Simulation summary

crystal & space group & case & functional & remark & result \\
\hline
intermediate in the aqueous cleavage of the Si-H bond of Si(OSiH3)3-H (a cluster model of silicon's native oxide) by two HF & - & 3 further explicit waters, etchant at 1 mol/L, its parts already together, associative path; at this point: adduct & ωB97M-V/SMD//B3LYP-D4 & - & Si-H WBO (bond to leaving group) 0.83; partial charge on the central Si from IAO population analysis 1.65 e; IAO charge on the leaving H -0.22 e; Wiberg bond order of the new Si–F bond 0.45 \\
EtOH adsorbed on bare RuO2(110) & - & coverage 0.85 per nm², intact & vdW-DF2 & - & minimum O-Ru distance between adsorbate O and surface Ru 2.22 Å \\
clean Si(100)-p(2×2) buckled-dimer surface after addition of 6.8 Cl atoms per nm² & - & recoil ejection of Cl from the surface, topmost Cl, bonded to 1 surface Si atom, initial velocity along the outward normal, 1.18 nm² supercell, T = 0 K & r2SCAN molecular dynamics & this method missed its lab check on differences between elements' cohesive energies & recoil ejection threshold 5.02 eV; ratio of threshold recoil energy to frozen-atom removal energy 1.24 \\
alpha-Al2O3 & R-3c & Fe on Al's site, charge +2, spin 3/2, about C3 symmetry, nucleus: Al with 6 O at 1.85 to 1.95 Å, 3.3 Å from the atom with the most spin, mean of 3 alike & HSE06 & - & ²⁷Al quadrupolar coupling constant 3.72 MHz; asymmetry parameter η 0.65; atomic spin population (Voronoi partitioning) 0.003 electrons; site-projected net spin of p character (PAW sphere) 0.001 electrons; d-orbital spin population in the atom's PAW sphere 0.001 electrons \\
amorphous InGaZnO4 of low density (5.24 g/cm³) & - & O atom (neighbours Ga at 1.81 Å (which has 4 O), Zn at 1.99 Å (4 O), Zn at 2.05 Å (4 O), Zn at 2.06 Å (3 O); 2.8 Å from the defect) at an O vacancy holding one H (charge +1; as H on metal; the missing O was bonded to 1 Ga and 2 Zn; nearest metals Ga at 1.9 Å, Zn at 2.1 Å, Zn at 2.2 Å, Zn at 3.0 Å and Ga at 3.0 Å) & r2SCAN ΔSCF & not checked against measurements; a learned potential made the glass; includes a lasting rearrangement of the glass; without the cell's charged background, about 0.2 eV higher per unit of positive charge & ΔE$_{B}$(O 1s) with respect to the pristine-film O average 0.94 eV \\
the gas-phase dissociation SiClBrI2⁻ → SiClI2⁻ + Br & - & - & ωB97M-V//ωB97X-D3(BJ) & not checked against measurements & energy of dissociation at 0 K 1.99 eV \\
cubic AlAs & No. 216 & 90° Shockley partial, Burgers vector 1/6⟨112⟩, line along ⟨110⟩, glide plane (111), core structure: glide set, with the double-period reconstruction, dipole array with cores 20 Å apart & r2SCAN & not checked against measurements & d$_{min}$(Al-As) at the Al core 2.40 Å; maximum Al–As bond length at the Al core 2.60 Å; minimum Al-Al bond length at the Al core 2.57 Å; d$_{max}$(Al–Al) at the Al core 2.58 Å \\
freestanding polar orthorhombic (Pmn2_1) HfO$_{2}$ (011) slab with 5 cation layers & - & indexed using lattice constants 3.4 × 5.1 × 3.8 Å, F⁻ addition at the (+) surface and O-to-F exchange at the (−) surface, 1 of each per lateral cell of 43 Å² & LDA on r2SCAN+rVV10 geometries & not checked against measurements; it may have no barrier to the lower form; only metastable & vacuum level step across the film (positive-polarization side minus negative-polarization side) 0.38 eV \\
5-layer stack of BN in Ab Bc Cb Bc Ab stacking & - & registry given bottom first, anions in caps & rev-vdW-DF2 with spin-orbit coupling & not checked against measurements & energy of the valence band top at K measured from the vacuum level above -6.038 eV; share of the VBM partial charge density in layer 1 from the bottom 50 %; share of the VBM partial charge density in layer 2 from the bottom 0.00 %; share of the VBM partial charge density in layer 3 from the bottom 0.00 %; share of the VBM partial charge density in layer 4 from the bottom 0.00 %; share of the VBM partial charge density in layer 5 from the bottom 50 % \\
shorted SrRuO$_{3}$(001)/PbTiO$_{3}$(001)/SrRuO$_{3}$(001) MFM stack (tetragonal P4mm ferroelectric, RuO$_{2}$ electrode termination) & - & 17 cation planes thick, ending in PbO, cubic perovskite SrRuO3 strained to fit the film, abrupt single-domain model, with Sr in place of all the outermost cations at its top interface & LDA on r2SCAN+rVV10 geometries & not checked against measurements; carriers spilled into the film in r2SCAN+rVV10, so barriers and fields reflect a pinned band edge, not the interface; sensitive to spin; a band edge is near the Fermi level in r2SCAN+rVV10, so carriers may spill into the film; such voltages were far off in lab checks, mostly with the wrong sign & built-in bias V$_{bi}$ (TE minus BE electron barrier, D = 0) 0.07 V \\
amorphous SiO2 with 4.1 OH per nm² & - & reaction O-H* + TaCl5 → O-TaCl4* + HCl, 1.45 nm² cell & rev-vdW-DF2//r2SCAN+rVV10 & not checked against measurements; one patch of a glass that a learned potential made; the slab has a lower form & reaction energy before product desorption, relative to the separated reactants -0.92 eV; reaction energy including product desorption, relative to the separated reactants -0.73 eV; gaseous product desorption energy 0.19 eV \\
monoclinic ZrO$_{2}$ & - & chlorine–fluorine complex (Cl$_{O}$–F$_{O}$), energetically preferred configuration in each charge state & r2SCAN & not checked against measurements & relaxation volume in charge state +2 with the Fermi level at the valence band maximum 1.8 Å³; relaxation volume (charge state +2, electron reservoir at the CBM) 2.0 Å³; rate of change of the formation energy with equibiaxial tensile strain in (001), charge +2, Fermi level at the top of the valence band -197 meV/%; slope of defect formation energy vs. tensile strain, uniaxial stress along [100], charge +2, Fermi level at the valence band edge 60 meV/% \\